Computed values

| Crystal | Space group | Case | Method | Remark | Result |
|---|---|---|---|---|---|
| reaction H2* → 2 H* on Si-terminated CoSi2(111) precovered with 16.1 Si per nm² | - | lateral cell area: 1.12 nm² | r2SCAN+rVV10//rev-vdW-DF2 | not checked against measurements | reaction energy with each species adsorbed separately -1.01 eV |
| HfO2 | Pca21 | N on O's site next to Si on Hf's site, in its lowest form at each charge | HSE06 | its two charges lie on unlike sites or axes; not checked against measurements | (+1/-1) charge transition level above the VBM at -1.5% hydrostatic volume change 2.340 eV; (+1/-1) charge transition level above the VBM at +1.5% hydrostatic volume change 2.311 eV; defect level E(+1/-1) − E_v, (001) biaxial strain of -2% 2.415 eV; thermodynamic transition level ε(+1/-1) relative to the valence band maximum, uniaxial stress along [100] giving -1% strain 2.333 eV; thermodynamic transition level ε(+1/-1) relative to the valence band maximum, uniaxial stress along [100] giving +1% strain 2.313 eV |
| Si(100)-(2×1), with one H on each dimer atom | - | reaction Si-H* + SiH3Cl → Si-SiH2Cl* + H2, 1.18 nm² cell | ωB97M-V//r2SCAN+rVV10 | r2SCAN+rVV10 missed its lab check on barriers | activation barrier from the adsorbed state 2.41 eV; energy of the transition state with respect to the separated reactants 2.07 eV |
| wurtzite GaN | P63mc | Zn on Ga's site next to interstitial H, charge 0, atom: N with 3 Ga at 1.91 to 1.95 Å and 1 Zn at 1.94 Å, 1.9 Å from the defect | PBEsol ΔSCF on r2SCAN geometries | such values missed their lab check | N 1s binding energy shift with respect to the pristine bulk -0.24 eV |
| low quartz (silicon(IV) oxide) | - | (O_{i} + Ge_{Si}) complex, charge +1, spin 1/2, about C1 symmetry, nucleus: O with 1 Si at 1.64 Å and 1 Ge at 1.70 Å, 2.63 Å from the atom with the most spin | r2SCAN on HSE06 geometries | - | ¹⁷O C_Q -6.91 MHz; Voronoi spin population of the atom 0.034 electrons |
| bixbyite indium sesquioxide | - | S_{O} defect, charge +3, spin 1/2, about C1 symmetry, nucleus: In with 4 O at 2.04 to 2.11 Å and 1 S at 2.51 Å, 2.51 Å from the atom with the most spin | r2SCAN on HSE06 geometries | this charge is never the stable one | C_Q(¹¹⁵In) 467 MHz; Voronoi spin population of the atom 0.019 electrons |
| clean monoclinic WO3(001) | - | ordered monolayer of the thiol C11H22S (R-SH → RS* + H*, R = undec-10-enyl, H* on a surface anion) | rev-vdW-DF2 | not checked against measurements; a small difference, which magnifies errors; at one density or more, protons moved, so the layer isn't quite the equation's product | incremental reaction energy per added molecule (1.84 → 3.69 nm⁻², negative if exothermic) -1.7 eV |
| non-crystalline In–Ga–Zn oxide with [In]:[Ga]:[Zn] = 2:1:2 | - | O atom (bonded to 2 In and 1 Zn; 3.45 Å from the defect) at an O vacancy (charge +2; the missing O was bonded to 3 In and 1 Zn; nearest metals In at 2.1 Å, Zn at 2.1 Å, In at 2.3 Å, In at 2.7 Å and In at 3.3 Å) | r2SCAN | not checked against measurements; a learned potential made the glass; without the cell's charged background, about 0.2 eV higher per unit of positive charge; with the core hole its sign may differ | O 1s XPS binding energy shift (initial-state approximation) referenced to the mean of all O sites in the defect-free film -0.28 eV; O 1s binding energy shift without final-state effects, relative to the same atom in the absence of the defect 0.36 eV |